Calculated properties

With r²SCAN with HSE06's shift, we obtain for amorphous Y<sub>0.82</sub>Zr<sub>0.11</sub>Mg<sub>0.07</sub>O<sub>1.52</sub> (remark: a learned potential made the glass) a calculated Tauc gap energy E<sub>T</sub> of 5.24 eV and an index of refraction at 633 nm of 1.997. Calculations on amorphous Al52B25Si23 oxide with r²SCAN with HSE06's shift (remark: a learned potential made the glass) yield a calculated Tauc gap energy E<sub>T</sub> of 6.55 eV and an index of refraction at 633 nm of 1.552.